| Compound | Space group | Method | Result |
|---|---|---|---|
| Nb3AuGa | P213 | DFT-r2SCAN | Au quadrupolar coupling magnitude 198 MHz; Au NQR frequency ν_NQR (highest line) 98.8 MHz |
| Ca4PbPo5 | I4/mmm | r2SCAN shifted to the HSE06 gap with spin–orbit coupling | linear absorption coefficient (direct transitions, 589 nm) 20 per μm |